First-principles data

r²SCAN-D4//ωB97X-D3(BJ) run on gas-phase ligand exchange Cu(iPr-amd) + SiH3N(CH3)2 → Cu(N(CH3)2) + SiH3N(C(CH3)(NCH(CH3)2))(CH(CH3)2), iPr-amd: N,N'-diisopropylacetamidinate (remark: not checked against measurements) finished: transition-state enthalpy at 298 K (relative to the separated reactants, singlet path, step 1 of 2) = -92.3 kJ/mol
ωB97M-V//ωB97X-D3(BJ) run on the gas-phase oxidative addition Ru(CO)4 + HCl → RuHCl(CO)4 (remark: this method missed its lab check on activation energies; part of the path wasn't followed, so the barrier may be higher) finished: transition-state enthalpy at 298 K (relative to the separated reactants, singlet path) = -20.9 kJ/mol
ωB97M-V//ωB97X-D3(BJ) run on gas-phase oxidative addition of H₂ to Pt(CH₃)₂(CO) to form PtH₂(CH₃)₂(CO) (remark: this method missed its lab check on activation energies; strong spin-orbit coupling is left out) finished: transition-state enthalpy at 298 K (relative to the separated reactants, triplet path, step 2 of 2) = 194.3 kJ/mol
PBE0-D3(BJ)//ωB97X-D3(BJ) run on vapor-phase ligand metathesis of RhCl(CO)₂ with AlH(CH₃)₂ giving RhH(CO)₂ and Al(CH₃)₂Cl (remark: not checked against measurements) finished: transition-state enthalpy at 298 K (relative to the separated reactants, singlet path, step 2 of 2) = -196.0 kJ/mol
PBE0-D3(BJ)//ωB97X-D3(BJ) run on vapor-phase SiH₂ insertion into a bond of SiH₄ producing Si₂H₆ (remark: the same calculation in ωB97M-V missed its lab check on activation energies; part of the path wasn't followed, so the barrier may be higher) finished: transition-state enthalpy at 298 K (relative to the separated reactants, singlet path) = -51.4 kJ/mol
PBE0-D3(BJ)//ωB97X-D3(BJ) run on gas-phase ligand exchange Ru(C2H5)Cp(CO)2 + Al(CH3)3 → Ru(CH3)Cp(CO)2 + Al(C2H5)(CH3)2 (remark: not checked against measurements; a lower saddle may exist) finished: transition-state enthalpy at 298 K (relative to the separated reactants, singlet path, step 2 of 2) = 123.0 kJ/mol
ωB97M-V//ωB97X-D3(BJ) run on vapor-phase ligand metathesis of Rh(CH₂CHCH₂)(CO)₂ with Si₂H₆ giving RhH(CO)₂ and CH₂CHCH₂SiH₂SiH₃ (remark: not checked against measurements; a lower saddle may exist) finished: transition-state enthalpy at 298 K (relative to the separated reactants, singlet path, step 1 of 2) = -1.6 kJ/mol
PW6B95-D3(BJ)//ωB97X-D3(BJ) run on gas-phase reaction Si(OCH3)3(CH2CH2CH3) + cyclo[OSiH2OSiH2OSiH2] → Si(OCH3)2(CH2CH2CH3)(OSiH2OSiH2OSiH2OCH3), second reactant: a molecular model of a siloxane ring of three Si; surface modeled: silica (remark: not checked against measurements; a lower saddle may exist) finished: transition-state enthalpy at 298 K (relative to the separated reactants, singlet path, step 2 of 2) = 25.3 kJ/mol